First-principles data

BaAu2P4 (Fddd) / r²SCAN / strongest infrared line: 305 cm-1 / strongest infrared line's intensity: 151 km/mol / total infrared intensity: 562 km/mol / highest polar longitudinal frequency: 430 cm-1
TiSb3S8 (R-3m), at 300 K / r2SCAN+rVV10 / frequency below which heat is carried (50%): 37 cm-1 / frequency below which heat is carried (90%): 106 cm-1
Na2AgAs (Cmcm) / r²SCAN / strongest infrared line: 179 cm-1 / strongest infrared line's intensity: 135 km/mol / total infrared intensity: 665 km/mol / highest polar longitudinal frequency: 255 cm-1
WMo2Te6 (P-6m2) / r2SCAN+rVV10 (remark: without LO-TO splitting) / top optical phonon: 293 cm⁻¹
ReO2F3 (P21/c), electrons / r2SCAN+SOC (remark: The electrons are so heavy that they may hop rather than move in bands, which the calculation assumes) / Seebeck coefficient at 900 K (doping 1e+18 per cm³): -878 μV/K / Seebeck coefficient at 900 K (doping 1e+19 per cm³): -679 μV/K / Seebeck coefficient at 900 K (doping 1e+20 per cm³): -481 μV/K / Seebeck coefficient at 900 K (doping 1e+21 per cm³): -282 μV/K
Ba2WMoO8 (I-4) / r²SCAN / electronic permittivity: 3.32 / ionic permittivity: 5.73 / refractive index: 1.82 / birefringence: 0.003 / reflectance below the gap: 0.085 / electronic polarisability: 21.0 Å³ per formula unit
Cu3Au-type Ni3Sn / PBEsol+SOC / resistivity rise at 300 K: 0.36 % per K / resistivity at 77 K: 5.0 μΩ cm / resistivity of 8nm wire along best of three axes at 300 K: 79 μΩ cm / current weighted mean free path at 300 K: 19 nm / Drude lifetime at 300 K: 51 fs / electronic thermal conductivity by Wiedemann Franz at 300 K: 22 W/(m K)
C54 TiSi2 (Fddd) / r²SCAN / plasma energy: 5.3 eV / root mean square Fermi speed: 0.65 ×10⁶ m/s / states of both spins at Fermi level: 0.36 per eV per atom / electron phonon coupling lambda: 0.30 / transport electron phonon coupling: 0.31 / phonon energy below which half of the transport coupling lies: 32 meV [experiment: plasma energy 4.2 eV (optical)]
CaHfO3 (R-3), holes / HSE06+SOC / Seebeck coefficient at 600 K (doping 1e+18 per cm³): 855 μV/K / Seebeck coefficient at 600 K (doping 1e+19 per cm³): 657 μV/K / Seebeck coefficient at 600 K (doping 1e+20 per cm³): 459 μV/K / Seebeck coefficient at 600 K (doping 1e+21 per cm³): 261 μV/K
Ba5SrS6 (C2/m), electrons / r2SCAN+SOC / highest power factor over relaxation time (300 K): 11 ×10¹⁰ W/(m K² s) / highest power factor over relaxation time (600 K): 28 ×10¹⁰ W/(m K² s) / highest power factor over relaxation time (900 K): 48 ×10¹⁰ W/(m K² s)
HoNiSi2 (Cmcm) / r²SCAN / root mean square Fermi speed: 0.65 ×10⁶ m/s / coupling weighted logarithmic mean phonon energy: 20 meV / coupling weighted root mean square phonon energy: 26 meV / lambda times mean square phonon energy: 270 meV² / phonon energy below which half of lambda lies: 20 meV / highest phonon energy: 54 meV
La2Cu2O5 (Pbam) / PBEsol+U / highest polar longitudinal frequency: 645 cm-1
AgGaTeSe (I212121) / r2SCAN+rVV10 / energy of formation: -0.40 eV per atom
CaMn2SnO6 (R3), at 600 K / r2SCAN+U / lattice thermal conductivity: 3.7 W/(m K) / isotopically pure lattice thermal conductivity: 3.7 W/(m K) / lattice thermal conductivity in 100 nm grains: 2.8 W/(m K) / lattice thermal diffusivity: 1.1 mm²/s / isochoric heat capacity: 3.33 MJ/(m³ K) / heat capacity weighted anharmonic linewidth percent of frequency: 3.8
Cd2SeS (I-42d) / HSE06+SOC / undoped carriers of each sign (900 K): 5.6e+14 per cm³
BaLu2O4 (Cmcm) / r²SCAN / rms displacement along one axis at 0 K (Ba): 0.035 Å / rms displacement along one axis at 0 K (Lu): 0.030 Å / rms displacement along one axis at 0 K (O): 0.056 Å
Ba2SrBN3 (P4/mmm), electrons / r2SCAN+SOC (remark: The undoped crystal's own electrons and holes change the coefficient by 10 μV/K or more up to 10¹⁸ per cm³ at 900 K, and the second set's often at heavier doping and lower temperature too. Those values hang on the gap, and on giving electrons and holes the same relaxation time. r2SCAN usually makes a gap too narrow. HSE06 gives these bands a gap of 1.80 eV) / Seebeck coefficient at 300 K (doping 1e+18 per cm³): -412 μV/K / Seebeck coefficient at 300 K (doping 1e+19 per cm³): -220 μV/K / Seebeck coefficient at 300 K (doping 1e+20 per cm³): -73 μV/K / Seebeck coefficient at 300 K (doping 1e+21 per cm³): -46 μV/K
ThSe2 (Pnma), electrons / r2SCAN+SOC (remark: The undoped crystal's own electrons and holes change the coefficient by 10 μV/K or more up to 10¹⁸ per cm³ at 900 K, and the second set's often at heavier doping and lower temperature too. Those values hang on the gap, and on giving electrons and holes the same relaxation time. r2SCAN usually makes a gap too narrow. HSE06 gives these bands a gap of 1.03 eV) / Seebeck coefficient at 300 K (doping 1e+18 per cm³): -464 μV/K / Seebeck coefficient at 300 K (doping 1e+19 per cm³): -268 μV/K / Seebeck coefficient at 300 K (doping 1e+20 per cm³): -98 μV/K / Seebeck coefficient at 300 K (doping 1e+21 per cm³): -19 μV/K
SrB2O4 (Pbcn), electrons / HSE06+SOC / Seebeck coefficient at 600 K (doping 1e+18 per cm³): -503 μV/K / Seebeck coefficient at 600 K (doping 1e+19 per cm³): -307 μV/K / Seebeck coefficient at 600 K (doping 1e+20 per cm³): -131 μV/K
Ag2HfF7 (C2/c) / r2SCAN and HSE06 / highest polar longitudinal frequency: 545 cm-1
SrAlSi (P-6m2) / r²SCAN / thermal pressure at 300 K (a): 1.7 MPa/K / thermal pressure at 300 K (b): 1.7 MPa/K / thermal pressure at 300 K (c): 2.4 MPa/K
SmVO4 (I41/amd) / r²SCAN (remark: 4f levels left out) / energy above hull: 0.0 meV/atom / density: 5.23 g/cm³
VAu4 (I4/m) / r²SCAN / highest mode slope: 2.9 cm-1/GPa / highest mode Gruneisen parameter: 2.27 / least Gruneisen parameter of modes from 50 cm-1: 2.27 / bulk modulus: 146 GPa
6R-PbI2 (R-3m) / r2SCAN+rVV10 and r2SCAN / strongest infrared line: 60 cm-1 / strongest infrared line's intensity: 272 km/mol / total infrared intensity: 304 km/mol / highest polar longitudinal frequency: 125 cm-1